DFT results

| Compound | Case | Method | Remark | Result |
|---|---|---|---|---|
| near-interface Ge vacancy in SiO2/Ge(001) | 4.9 Å into the Ge from interface 1, at a site bonded to 4 Ge | TASK | one site in one model; one charge is only metastable; a nearby site is lower; a lower state of another sort isn't counted; not converged with the cell's size; the same calculation in HSE06 missed its lab check | transition level above valence band of Ge (-3/-4) 1.05 eV |
| a Ge vacancy near the interface of GeO2 on Ge(001) | 7.9 Å into the Ge from interface 1, at a site bonded to 4 Ge | DFT-HSE06 | one site in one model; one charge is only metastable; a nearby site is lower; a lower state of another sort isn't counted; not converged with the cell's size; this method missed its lab check | transition level above valence band of Ge (-3/-4) 0.94 eV; transition level below conduction band of Ge (-3/-4) -0.28 eV; transition level above valence band of amorphous GeO2 (-3/-4) 4.46 eV; transition level below conduction band of amorphous GeO2 (-3/-4) 0.72 eV |
| an O vacancy near the interface of HfO2 on Ge(001) | 0.4 Å into the amorphous HfO2 from interface 1, the upper (001) face of Ge against HfO2, at a site bonded to 2 Ge + 1 Hf | HISS | one site in one model; one charge is only metastable; a nearby site is lower; a lower state of another sort isn't counted; includes a wider rearrangement of the stack; a lower structure may be missing; a broken-symmetry spin state; the same calculation in HSE06 missed its lab check | transition level above valence band of Ge (+2/0) -0.06 eV |
| interstitial O near the interface of Al2O3 on Ge(001) | 1.5 Å into the Ge from interface 2, the lower (001) face of Ge against Al2O3, bonded to 2 Ge at charge 0, bonded to 1 Al + 2 Ge at charge -2 | HISS | one site in one model; a metastable level in HSE06; not converged with the cell's size; the same calculation in HSE06 missed its lab check | transition level above valence band of Ge (-1/-2) 0.81 eV |